Q: What does PBEsol give for a single Cu adatom at a B-type step on Cu(111) with 50% W in the edge row, at every other site (remark: the same calculation in r2SCAN+rVV10 missed its lab check on barriers; the added element's arrangement is assumed)?
A: The E_d on the upper terrace (hop mechanism) is 0.048 eV, the downhill hopping barrier across the step, from the upper edge is 0.207 eV, the Ehrlich-Schwoebel (ES) barrier, hopping mechanism, as descent saddle minus terrace saddle is -0.184 eV, the E_a for step descent by exchange (initial state at the upper step edge) is 0.011 eV and the saddle-point energy for step descent by exchange relative to the terrace-diffusion saddle point is -0.380 eV.

Q: What does BEEF-vdW on rev-vdW-DF2 geometries give for an ordered monolayer of the thiol C2H6S (R-SH → RS* + ½ H2, R = ethyl) on Mo(110) (clean surface) (packing density 4.77 molecules/nm², 1 per supercell) (remark: not checked against measurements)?
A: The per-molecule reaction energy ΔE_r (from the uncoated surface and gaseous reactant, ΔE_r < 0 favorable) is -2.21 eV and the work function of the bare surface is 4.79 eV.